Compound  System  Method  Remark  Average bond length of F with 1 cation neighbor at the face on the positive end of the polarization [angstrom]  Bader charge of F bound to 1 cation(s) on the +P face, averaged [e]  Mean M–(μ_3-N) bond distance on the face with positive bound charge [angstrom]  Mean Bader partial charge on nitrogen atoms bridging 3 cations at the face toward which the polarization points [e]  Mean M–(μ_4-N) bond distance on the face with positive bound charge [angstrom]  Mean Bader partial charge on nitrogen atoms bridging 4 cations at the face toward which the polarization points [e]
a free-standing (0001) film of 6 cation layers cut from wurtzite (P63mc) AlN  2×2 cell, with 1 × (F⁻ added on the positive face and H⁺ added on the negative face) per 33 Å² cell, faces named by its polarization as cut  r2SCAN+rVV10  not checked against measurements; the film left that phase as it relaxed, and what it became depends on the search  1.66  -0.87  1.79  -2.34  1.88  -2.41